transition-state theory with Eckart tunneling on ωB97M-V//ωB97X-D3(BJ) run on formation of PtOCl2(CO)2 and N2 from PtCl2(CO)2 and N2O by gas-phase O-atom transfer (remark: this method missed its lab check on rates; a lower saddle may exist; needs a change of spin, so may be far slower; a path in another spin may be far faster; strong spin-orbit coupling is left out; a far lower saddle may exist) finished: log10 of the reaction probability per collision (100 °C, triplet path, high-pressure limit) = -47.1, log10 of the reaction probability per collision (200 °C, triplet path, high-pressure limit) = -37.8, log10 of the reaction probability per collision (300 °C, triplet path, high-pressure limit) = -31.7, log10 of the reaction probability per collision (400 °C, triplet path, high-pressure limit) = -27.4
transition-state theory with Eckart tunneling on ωB97M-V//ωB97X-D3(BJ) run on the gas-phase ligand exchange WH(CH3)5 + SiH4 → WH2(CH3)4 + SiH3CH3 (remark: not checked against measurements) finished: log10 of the reaction probability per collision (100 °C, high-pressure limit) = -10.5, log10 of the reaction probability per collision (200 °C, high-pressure limit) = -9.5, log10 of the reaction probability per collision (300 °C, high-pressure limit) = -8.8, log10 of the reaction probability per collision (400 °C, high-pressure limit) = -8.3
transition-state theory with Eckart tunneling on ωB97M-V//ωB97X-D3(BJ) run on the gas-phase ligand exchange TiH3F + SiH4 → TiH4 + SiH3F (remark: not checked against measurements) finished: log10 of the reaction probability per collision (100 °C, high-pressure limit) = -17.1, log10 of the reaction probability per collision (200 °C, high-pressure limit) = -14.0, log10 of the reaction probability per collision (300 °C, high-pressure limit) = -12.0, log10 of the reaction probability per collision (400 °C, high-pressure limit) = -10.6
transition-state theory with Eckart tunneling on ωB97M-V//ωB97X-D3(BJ) run on exchange reaction MoO2Br2(g) + TiCl4(g) → MoO2BrCl(g) + TiBrCl3(g) (remark: not checked against measurements; a lower saddle may exist) finished: log10 of the reaction probability per collision (100 °C, high-pressure limit) = -10.0, log10 of the reaction probability per collision (200 °C, high-pressure limit) = -9.2, log10 of the reaction probability per collision (300 °C, high-pressure limit) = -8.6, log10 of the reaction probability per collision (400 °C, high-pressure limit) = -8.2
transition-state theory with Eckart tunneling on ωB97M-V//ωB97X-D3(BJ) run on gas-phase Ir(EtCp)(CO)_2 + OH ⟶ Ir(cyclo[C(CHCH3)CHCHCHCH])(CO)2 + H2O (remark: not checked against measurements; overstated, as the saddle lies below the reactants) finished: log10 of the reaction probability per collision (100 °C, high-pressure limit) = -2.6, log10 of the reaction probability per collision (200 °C, high-pressure limit) = -2.9, log10 of the reaction probability per collision (300 °C, high-pressure limit) = -3.1, log10 of the reaction probability per collision (400 °C, high-pressure limit) = -3.3
transition-state theory with Eckart tunneling on ωB97M-V//ωB97X-D3(BJ) (ωB97X-V for some structures) run on the gas-phase protolysis Ru(Me-amd)2(CO)2 + HN(CH3)2 → Ru(N(CH3)2)(Me-amd)(CO)2 + HMe-amd, HMe-amd: N,N'-dimethylacetamidine, Me-amd: N,N'-dimethylacetamidinate (remark: this method missed its lab check on rates; in ωB97M-V at 300 °C it's limited by the products' separation, so only an upper bound; overstated, as the saddle lies below the reactants) finished: log10 of the reaction probability per collision (100 °C, high-pressure limit) = -15.3, log10 of the reaction probability per collision (200 °C, high-pressure limit) = -11.7, log10 of the reaction probability per collision (300 °C, high-pressure limit) = -9.3, log10 of the reaction probability per collision (400 °C, high-pressure limit) = -7.6
transition-state theory with Eckart tunneling on ωB97M-V//ωB97X-D3(BJ) run on gas-phase protolysis Sc(acac)3 + HCl → Sc(acac)2Cl + Hacac, Hacac: acetylacetone (enol), acac: acetylacetonate (remark: this method missed its lab check on rates) finished: log10 of the reaction probability per collision (100 °C, high-pressure limit) = -5.8, log10 of the reaction probability per collision (200 °C, high-pressure limit) = -5.6, log10 of the reaction probability per collision (300 °C, high-pressure limit) = -5.5, log10 of the reaction probability per collision (400 °C, high-pressure limit) = -5.4
transition-state theory with Eckart tunneling on ωB97M-V//ωB97X-D3(BJ) run on exchange reaction SnH2Cl2(g) + SiH4(g) → SnH3Cl(g) + SiH3Cl(g) (remark: not checked against measurements) finished: log10 of the reaction probability per collision (100 °C, high-pressure limit) = -22.9, log10 of the reaction probability per collision (200 °C, high-pressure limit) = -18.9, log10 of the reaction probability per collision (300 °C, high-pressure limit) = -16.2, log10 of the reaction probability per collision (400 °C, high-pressure limit) = -14.3
transition-state theory with Eckart tunneling on ωB97M-V//ωB97X-D3(BJ) run on GeCl4 + (CH3)2NNH2 → GeCl3NHN(CH3)2 + HCl (gas-phase protonolysis) (remark: this method missed its lab check on rates) finished: log10 of the reaction probability per collision (100 °C, high-pressure limit) = -13.7, log10 of the reaction probability per collision (200 °C, high-pressure limit) = -12.1, log10 of the reaction probability per collision (300 °C, high-pressure limit) = -11.0, log10 of the reaction probability per collision (400 °C, high-pressure limit) = -10.2
transition-state theory with Eckart tunneling on ωB97M-V//ωB97X-D3(BJ) run on Ta(CH3)3Cl2 + HBr → Ta(CH3)3BrCl + HCl (gas-phase protonolysis) (remark: this method missed its lab check on rates) finished: log10 of the reaction probability per collision (100 °C, high-pressure limit) = -12.1, log10 of the reaction probability per collision (200 °C, high-pressure limit) = -10.4, log10 of the reaction probability per collision (300 °C, high-pressure limit) = -9.3, log10 of the reaction probability per collision (400 °C, high-pressure limit) = -8.4
transition-state theory with Eckart tunneling on ωB97M-V//ωB97X-D3(BJ) run on Sn(CH3O)3(CH3) + CH3OH → Sn(CH3O)4 + CH4 (gas-phase protonolysis) (remark: this method missed its lab check on rates) finished: log10 of the reaction probability per collision (100 °C, high-pressure limit) = -21.8, log10 of the reaction probability per collision (200 °C, high-pressure limit) = -18.5, log10 of the reaction probability per collision (300 °C, high-pressure limit) = -16.2, log10 of the reaction probability per collision (400 °C, high-pressure limit) = -14.6
transition-state theory with Eckart tunneling on ωB97M-V//ωB97X-D3(BJ) run on gas-phase protolysis Pt(CH3)3Cp + HBr → Pt(CH3)2CpBr + CH4 (remark: this method missed its lab check on rates) finished: log10 of the reaction probability per collision (100 °C, high-pressure limit) = -18.9, log10 of the reaction probability per collision (200 °C, high-pressure limit) = -16.0, log10 of the reaction probability per collision (300 °C, high-pressure limit) = -14.0, log10 of the reaction probability per collision (400 °C, high-pressure limit) = -12.6